First-principles data

hcp Au (P63/mmc) by HSE06 (remark: doubtful: it includes the strain energy of another functional's geometry) → energy relative to fcc 13.02 meV per atom